Calculated properties

InB₃N₄ in P-43m, No. 215 was studied in DFT (PBE) (remark: doubtful: it includes the strain energy of another functional's geometry), where its formation energy referenced to the F-43m phases of BN and InN equals 718.2 meV/atom.